Calculations on Dy2Te5O13 in P-1 with r2SCAN+rVV10 yield a layer thickness between outermost nuclei of 10.78 Å, a layer spacing in the crystal of 10.46 Å and a shortest contact between layers of 2.75 Å.
With r2SCAN+rVV10, we obtain for monoclinic C6H8KNO4 in C2/c, no. 15 a layer thickness between outermost nuclei of 10.52 Å, a layer spacing in the crystal of 10.72 Å and a shortest contact between layers of 2.29 Å.
With r2SCAN+rVV10, we obtain for YVSeS3 in P-1 a layer thickness between outermost nuclei of 5.51 Å, a layer spacing in the crystal of 6.98 Å and a shortest contact between layers of 3.51 Å.
Calculations on monoclinic VS2 in C2/m, no. 12 with r2SCAN+rVV10 yield a layer thickness between outermost nuclei of 2.89 Å, a layer strain when freed of 0.0 %, a layer spacing in the crystal of 5.94 Å and a shortest contact between layers of 3.58 Å.
With r2SCAN+rVV10, we obtain for monoclinic MnNbSe4 in C2/m, no. 12 a layer thickness between outermost nuclei of 3.10 Å, a layer spacing in the crystal of 6.01 Å and a shortest contact between layers of 3.57 Å.
With r2SCAN+rVV10, we obtain for orthorhombic HfCuBi in Pmma, no. 51 a layer thickness between outermost nuclei of 6.68 Å, a layer strain when freed of 0.0 %, a layer spacing in the crystal of 10.00 Å and a shortest contact between layers of 3.90 Å.
With r2SCAN+rVV10, we obtain for monoclinic CrZrTe4 in P2/m, no. 10 a layer thickness between outermost nuclei of 3.60 Å, a layer spacing in the crystal of 6.57 Å and a shortest contact between layers of 3.87 Å.
Calculations on orthorhombic Ba3SiN3 in Cmce, no. 64 with r2SCAN+rVV10 yield a layer thickness between outermost nuclei of 6.85 Å, a layer spacing in the crystal of 11.50 Å and a shortest contact between layers of 5.02 Å.